Ta2TiWCo8 (space group P-4m2), at 2 GPa
functional: PBEsol
computed energy band gap: 0.00 eV

CaCdMn8As4 (space group P2/m)
functional: PBEsol
remark: doubtful
ΔHf: -0.17 eV/atom

RhCo3Ni2 (space group Amm2), -1.2% biaxial strain in the (001) plane
functional: MACE-MPA-0 (machine-learned potential)
mean atomic volume: 11.4 Å3/atom

MnFe6Pt (space group Pmm2), on the lattice of MnFe6Ni
functional: r²SCAN
mean nearest-neighbor separation: 2.442 Å
Pt-site bond length averaged over the 8 nearest neighbours: 2.531 Å